Calculated properties

With r2SCAN+D3(BJ), we obtain for Sb₂Sc₂Se₃Te₃ (#160) ((0001) biaxial strain, ε = -1.5%) an E_strained − E_unstrained of 4.111 meV per atom and a ⟨σ∥⟩ (tension positive) of -1.564 GPa. With DFT-LDA, we obtain for Nb4W2CoNi (R-3m) (+1% biaxial strain in the (0001) plane) a DOS within ~0.2 eV of EF of 0.915 states/eV per atom, a spin polarization near EF of 13.58 %, a max. atomic spin moment ms of 0.695 μB, an E_strained − E_unstrained of 3.379 meV per atom and a ⟨σ∥⟩ (tension positive) of 3.566 GPa. Calculations on Ca₂S₃Y (#164) with HISS yield a bulk modulus B0 of 74 GPa. With DFT (PBEsol), we obtain for Sc₃Tl (#221) a volume per atom of 22.3 Å³ per atom. Calculations on HfFe5B2 (Immm) with MS-B86bl yield a computed E_gap of 0.00 eV. Calculations on S₂Se₄TiZr₂ (#156) ((0001) biaxial strain, ε = +2%) with rVV10 yield an E_strained − E_unstrained of 7.027 meV per atom and a ⟨σ∥⟩ (tension positive) of 2.349 GPa. Calculations on Y2NiO4 (I4/mmm) (on the lattice of La2NiO4) with hybrid DFT (HSE06) yield a max. atomic spin moment ms of 1.665 μB. Calculations on AuPd₂Tl (#131) with DFT (r2SCAN) yield an enthalpy of formation of -0.16 eV atom⁻¹. With HSE06+D3(BJ), we obtain for PtSSe (#166) (R3̄m atomic arrangement with 38% mixed pairs) (remark: doubtful: it includes the strain energy of another functional's geometry) an enthalpy of formation of -0.45 eV atom⁻¹. Calculations on Ga₂Se₆Sr₃ (#139) with MACE-MPA-0 (machine-learned potential) yield a volume per atom of 27.9 Å³ per atom. With GFN1-xTB (tight binding), we obtain for As₇Ga₆In (#160) a volume per atom of 24.2 Å³ per atom. With PET-OMat-S+D3(BJ) (machine-learned potential), we obtain for AlCl₆Y (#5) ((001) biaxial strain, ε = +2%) a volume per atom of 26.9 Å³ per atom.